| Crystal | Case | Method | Remark | Mean length of its Hf-O bonds to the surface (before the kick) [Å] | Mean length of its Hf-Br bonds to the surface (before the kick) [Å] | Bader charge of the kicked Hf (before the kick) [e] | Mean Bader charge of the Br bonded to it (before the kick) [e] | Mean Bader charge of the O bonded to it (before the kick) [e] |
|---|---|---|---|---|---|---|---|---|
| amorphous HfO2 with 6.7 OH per nm², then with OH replaced by Br at 3.3 per nm² | recoil ejection of Hf from the surface, 0 K, 1.19 nm² cell, Hf kicked outward along the normal, 5 Hf-O and 2 Hf-Br bonds to the surface, 3.55 Å below the topmost atom | r²SCAN | a learned potential made the glass | 2.10 | 2.96 | 2.56 | -0.66 | -1.31 |